DFT results

| Compound | Space group | Functional | C44 [GPa] | VRH Poisson's ratio | Longitudinal wave velocity of the polycrystalline aggregate [km s⁻¹] | v_t (polycrystal) [km s⁻¹] | Debye temperature Θ_D from the average sound velocity [K] |
|---|---|---|---|---|---|---|---|
| Li4ZrS4 | I-42m | PET-OMAD-S+D3(BJ) (machine-learned potential) | 10.35 | 0.310 | 4.596 | 2.411 | 296.2 |